Computed values

ScHfN2 [R-3m] by r2SCAN, harmonic → minimum optical phonon frequency at q = 0 (r2SCAN, imaginary given as negative) 183 1/cm, ω_max(Γ) (r2SCAN, no LO-TO splitting) 593 1/cm, ω_min at cell-doubling q-points (r2SCAN, negative if imaginary) 91 1/cm, softest unstable phonon frequency calculated with the r2SCAN functional (negative, or 0 if there is none) 0 1/cm, highest phonon frequency calculated with r2SCAN 593 1/cm, ⟨ωph⟩ (r2SCAN) 356 1/cm
AlB2-type tantalum diboride by r2SCAN, harmonic → minimum optical phonon frequency at q = 0 (r2SCAN, imaginary given as negative) 410 1/cm, ω_max(Γ) (r2SCAN, no LO-TO splitting) 808 1/cm, ω_min at cell-doubling q-points (r2SCAN, negative if imaginary) 106 1/cm, softest unstable phonon frequency calculated with the r2SCAN functional (negative, or 0 if there is none) 0 1/cm, highest phonon frequency calculated with r2SCAN 829 1/cm, ⟨ωph⟩ (r2SCAN) 458 1/cm
Sc5Zr3N8 [R-3m], element: N by r2SCAN, harmonic → minimum optical phonon frequency at q = 0 (r2SCAN, imaginary given as negative) 176 1/cm, ω_max(Γ) (r2SCAN, no LO-TO splitting) 607 1/cm, ω_min at cell-doubling q-points (r2SCAN, negative if imaginary) 130 1/cm, softest unstable phonon frequency calculated with the r2SCAN functional (negative, or 0 if there is none) 0 1/cm, highest phonon frequency calculated with r2SCAN 607 1/cm, ⟨ωph⟩ (r2SCAN) 368 1/cm
La₄As₃Se [Cmmm], element: Se by r2SCAN, harmonic → minimum optical phonon frequency at q = 0 (r2SCAN, imaginary given as negative) 80 1/cm, ω_max(Γ) (r2SCAN, no LO-TO splitting) 175 1/cm, ω_min at cell-doubling q-points (r2SCAN, negative if imaginary) 53 1/cm, softest unstable phonon frequency calculated with the r2SCAN functional (negative, or 0 if there is none) 0 1/cm, highest phonon frequency calculated with r2SCAN 175 1/cm, ⟨ωph⟩ (r2SCAN) 123 1/cm
anti-post-perovskite V₃PN, element: V by r2SCAN, harmonic → minimum optical phonon frequency at q = 0 (r2SCAN, imaginary given as negative) 139 1/cm, ω_max(Γ) (r2SCAN, no LO-TO splitting) 667 1/cm, ω_min at cell-doubling q-points (r2SCAN, negative if imaginary) 71 1/cm, softest unstable phonon frequency calculated with the r2SCAN functional (negative, or 0 if there is none) 0 1/cm, highest phonon frequency calculated with r2SCAN 679 1/cm, ⟨ωph⟩ (r2SCAN) 322 1/cm
LiBa₃Ti₅Ta₃O₂₁ [Cmc2₁], element: Ti by r2SCAN, harmonic → minimum optical phonon frequency at q = 0 (r2SCAN, imaginary given as negative) 55 1/cm, ω_max(Γ) (r2SCAN, no LO-TO splitting) 899 1/cm, ω_min at cell-doubling q-points (r2SCAN, negative if imaginary) 47 1/cm, softest unstable phonon frequency calculated with the r2SCAN functional (negative, or 0 if there is none) 0 1/cm, highest phonon frequency calculated with r2SCAN 900 1/cm, ⟨ωph⟩ (r2SCAN) 355 1/cm
CaTiGeO5 [C2/c] by r2SCAN, harmonic → minimum optical phonon frequency at q = 0 (r2SCAN, imaginary given as negative) -89 1/cm, ω_max(Γ) (r2SCAN, no LO-TO splitting) 882 1/cm, ω_min at cell-doubling q-points (r2SCAN, negative if imaginary) -85 1/cm, softest unstable phonon frequency calculated with the r2SCAN functional (negative, or 0 if there is none) -89 1/cm, highest phonon frequency calculated with r2SCAN 889 1/cm
Ca₄V₂O₉ [P-3c1] by r2SCAN, harmonic → minimum optical phonon frequency at q = 0 (r2SCAN, imaginary given as negative) 20 1/cm, ω_max(Γ) (r2SCAN, no LO-TO splitting) 763 1/cm, ω_min at cell-doubling q-points (r2SCAN, negative if imaginary) -32 1/cm, softest unstable phonon frequency calculated with the r2SCAN functional (negative, or 0 if there is none) -32 1/cm, highest phonon frequency calculated with r2SCAN 775 1/cm